Simulation summary

PBEsol on r2SCAN geometries predicts that vacancy-assisted gold migration in Al1 Mo3 (Pm-3n) (Mo-site substitutional–vacancy pair, vacancy also on the Mo site) (remark: the same calculation in r2SCAN missed its lab check; an upper bound) has an activation energy of diffusion at a fixed vacancy concentration of 2.25 eV. RPBE on r2SCAN geometries predicts that vacancy-assisted gallium migration in Ni2 Si1 (Pnma) (Ni-site species + V_Ni pair, cell setting with b < a < c) (remark: the same calculation in r2SCAN missed its lab check) has an activation energy of diffusion at a fixed vacancy concentration of 0.80 eV. PBEsol on r2SCAN geometries gives vacancy-assisted silver migration in Al1 Rh1 (Pm-3m) (Al-site substitutional–vacancy pair, vacancy also on the Al site) (remark: the same calculation in r2SCAN missed its lab check) an activation energy of diffusion at a fixed vacancy concentration of 2.73 eV. optB86b-vdW on r2SCAN geometries predicts that vacancy-assisted beryllium migration in Rh1 Si1 (Pnma) (Si-site species + V_Si pair, cell setting with b < a < c) (remark: the same calculation in r2SCAN missed its lab check) has an activation energy of diffusion at a fixed vacancy concentration of 0.73 eV. PBEsol on r2SCAN geometries predicts that vacancy-assisted rhenium migration in B2 Ti1 (P6/mmm) (Ti-site substitutional–vacancy pair, vacancy also on the Ti site) (remark: the same calculation in r2SCAN missed its lab check; may not be converged with the cell's size) has an activation energy of diffusion at a fixed vacancy concentration of 6.50 eV. RPBE on r2SCAN geometries predicts that vacancy-assisted zinc migration in Si2 Ti1 (Cmcm) (on the Si site, paired with a V_Si, axes a < c < b) (remark: the same calculation in r2SCAN missed its lab check) has an activation energy of diffusion at a fixed vacancy concentration of 0.86 eV. r2SCAN gives Ni migration by the vacancy mechanism in HfC (Fm-3m) (on C's site, paired with a vacancy of C) (remark: this method missed its lab check) an activation energy of diffusion at a fixed vacancy concentration of 3.01 eV. PBEsol on r2SCAN geometries predicts that vacancy-assisted potassium migration in N1 Nb2 (P-31m) (Nb-site substitutional–vacancy pair, vacancy also on the Nb site) (remark: the same calculation in r2SCAN missed its lab check) has an activation energy of diffusion at a fixed vacancy concentration of 3.00 eV. RPBE on r2SCAN geometries predicts that vacancy-assisted tungsten migration in Pd2 Si1 (P-62m) (Pd-site substitutional–vacancy pair, vacancy also on the Pd site) (remark: the same calculation in r2SCAN missed its lab check) has an activation energy of diffusion at a fixed vacancy concentration of 1.29 eV. PBEsol on r2SCAN geometries predicts that vacancy-assisted sodium migration in Al1 Ir1 (Pm-3m) (Al-site substitutional–vacancy pair, vacancy also on the Al site) (remark: the same calculation in r2SCAN missed its lab check; may not be converged with the cell's size; an upper bound) has an activation energy of diffusion at a fixed vacancy concentration of 2.73 eV. optB86b-vdW on r2SCAN geometries gives vacancy-assisted iridium migration in Ni3 Si1 (Pm-3m) (Ni-site substitutional–vacancy pair, vacancy also on the Ni site) (remark: the same calculation in r2SCAN missed its lab check) an activation energy of diffusion at a fixed vacancy concentration of 1.06 eV. r2SCAN gives vacancy-assisted gallium migration in Al1 Sc1 (Pm-3m) (starting from an Ga_Sc–V_Sc pair, whose minimum-energy arrangement puts Ga on the Al sublattice) (remark: this method missed its lab check; the whole cell distorts, so it may depend on the cell's size; an upper bound) an activation energy of diffusion at a fixed vacancy concentration of 0.92 eV. RPBE on r2SCAN geometries gives vacancy-assisted calcium migration in C1 W1 (P-6m2) (W-site substitutional–vacancy pair, vacancy also on the W site) (remark: the same calculation in r2SCAN missed its lab check; may not be converged with the cell's size) an activation energy of diffusion at a fixed vacancy concentration of 2.79 eV. RPBE on r2SCAN geometries predicts that vacancy-assisted niobium migration in C1 N1 Ti2 (I4_1/amd) (ordered alloy, substitutional on the Ti site, paired with a Ti vacancy) (remark: the same calculation in r2SCAN missed its lab check) has an activation energy of diffusion at a fixed vacancy concentration of 4.29 eV. PBEsol on r2SCAN geometries gives vacancy-assisted niobium migration in Al1 Ni1 (Pm-3m) (Al-site substitutional–vacancy pair, vacancy also on the Al site) (remark: the same calculation in r2SCAN missed its lab check; an upper bound) an activation energy of diffusion at a fixed vacancy concentration of 1.72 eV. r2SCAN gives Rh migration by the vacancy mechanism in TiC (Fm-3m) (on Ti's site, paired with a vacancy of Ti) (remark: this method missed its lab check; an upper bound; a lower path may be missing) an activation energy of diffusion at a fixed vacancy concentration of 4.45 eV. RPBE on r2SCAN geometries predicts that vacancy-assisted hafnium migration in B2 Ta1 (P6/mmm) (Ta-site substitutional–vacancy pair, vacancy also on the Ta site) (remark: the same calculation in r2SCAN missed its lab check) has an activation energy of diffusion at a fixed vacancy concentration of 6.18 eV. r2SCAN gives Rh migration by the vacancy mechanism in NbN (P-6m2) (on Nb's site, paired with a vacancy of Nb) (remark: this method missed its lab check) an activation energy of diffusion at a fixed vacancy concentration of 1.86 eV. r2SCAN predicts that vacancy-assisted nickel migration in C1 Zr1 (Fm-3m) (Zr-site substitutional–vacancy pair, vacancy also on the Zr site) (remark: this method missed its lab check; a lower path may be missing) has an activation energy of diffusion at a fixed vacancy concentration of 1.95 eV. RPBE on r2SCAN geometries predicts that vacancy-assisted tin migration in Al3 Ni2 (P-3m1) (Al-site substitutional–vacancy pair, vacancy also on the Al site) (remark: the same calculation in r2SCAN missed its lab check; an upper bound) has an activation energy of diffusion at a fixed vacancy concentration of 0.60 eV. r2SCAN predicts that vacancy-assisted gallium migration in Al1 C1 V2 (P6_3/mmc) (Al-site substitutional–vacancy pair, vacancy also on the Al site) (remark: this method missed its lab check) has an activation energy of diffusion at a fixed vacancy concentration of 0.76 eV. RPBE on r2SCAN geometries gives vacancy-assisted lanthanum migration in B2 Zr1 (P6/mmm) (Zr-site substitutional–vacancy pair, vacancy also on the Zr site) (remark: the same calculation in r2SCAN missed its lab check; may not be converged with the cell's size) an activation energy of diffusion at a fixed vacancy concentration of 5.63 eV. r2SCAN gives Os migration by the vacancy mechanism in CuAl2 (I4/mcm) (on Al's site, paired with a vacancy of Al) (remark: this method missed its lab check) an activation energy of diffusion at a fixed vacancy concentration of 1.04 eV. optB86b-vdW on r2SCAN geometries predicts that Rh migration by the vacancy mechanism in ZrN (Fm-3m) (on Zr's site, paired with a vacancy of Zr) (remark: the same calculation in r2SCAN missed its lab check) has an activation energy of diffusion at a fixed vacancy concentration of 2.59 eV.